{"formula": "MgBiSbF12", "sg": "P1, No. 1", "xc": "r2SCAN+rVV10", "theoretical smallest direct gap [eV]": 3.517}
{"formula": "K2HgBr2Cl2", "sg": "C2/m, No. 12", "xc": "DFT (PBEsol)", "elastic Debye temperature [K]": 148.0}
{"formula": "LaBiSc2O6", "sg": "Imm2, No. 44", "xc": "SCAN", "remark": "doubtful: it includes the strain energy of another functional's geometry", "formation energy [eV per atom]": -3.22}
{"formula": "BaTaO3", "sg": "Cmmm, No. 65", "case": "on the lattice of SrTaO3", "xc": "HSEsol", "theoretical band gap [eV]": 0.00}
{"formula": "ordered LiCl0.75Br0.25", "sg": "Pm-3m, No. 221", "xc": "DFT-LDA", "mean electronic relative permittivity": 3.176, "long-wavelength refractive index (mean over directions)": 1.782, "birefringence (extraordinary less ordinary index)": 0.000}
{"formula": "SrRu2O6", "sg": "P-31m", "case": "+1.5% shear strain between [1-100] and [0001]", "xc": "PET-OMAD-S (machine-learned potential)", "lowest optical phonon at the zone centre (negative if imaginary) [cm⁻¹]": 121.3}
{"formula": "SrO", "sg": "P63/mmc, No. 194", "xc": "r2SCAN meta-GGA", "highest zone-centre vibration of the computed cell [cm⁻¹]": 479.9}
{"formula": "Y3ZnHgIn", "sg": "I4/mmm, No. 139", "xc": "r2SCAN meta-GGA", "density [g/cm³]": 7.176, "mean distance to the nearest neighbour [Å]": 3.162, "lattice constant a [Å]": 5.138, "lattice constant c [Å]": 22.70, "mean distance from Zn to its 14 nearest neighbours [Å]": 3.371, "mean distance from Hg to its 14 nearest neighbours [Å]": 3.374}